[r2SCAN] BaPtGe(1 0 0) surface in No. 198, terminated by Ge over Ba: WF = 3.03 eV
[r2SCAN] Sr2TmReO6(3 3 1) surface in No. 225, terminated by 2 O (out of SrO3) over Tm, SrO (out of SrO3) and Re: WF = 3.14 eV
[r2SCAN] Zr6Rh7Al16 in Fm-3m, (100) surface, ending in 4 Al over Zr4Rh3: WF = 4.05 eV
[r2SCAN] ThIn3(1 0 0) surface in No. 221, terminated by ThIn over 2 In: WF = 3.33 eV
[r2SCAN] YSc4Zn5 in P4/mmm, (001) surface, ending in Y over Zn: WF = 3.33 eV
[r2SCAN] YMgNi4(3 1 1) surface in No. 216, terminated by Ni over Y: WF = 3.66 eV
[r2SCAN] Fe5Al4Si(0 0 1) surface in No. 123, terminated by Fe over Al and Fe: WF = 4.30 eV
[r2SCAN] BaIr2Cu(01-12) surface in No. 160, terminated by Cu over Ir: WF = 4.19 eV
[r2SCAN] Ca12Zn5In(1 0 1) surface in No. 71, terminated by Zn over Ca: WF = 3.01 eV
[r2SCAN] CaIrSi3 in I4mm, (001) surface, ending in half a plane of Ca over Si: WF = 3.06 eV
[r2SCAN] alpha′-Ag3In(1 1 0) surface in No. 221, terminated by AgIn over 2 Ag: WF = 4.21 eV
[r2SCAN] SrAg4Sb2(10-14) surface in No. 166, terminated by Ag over Ag and SrSb2: WF = 3.82 eV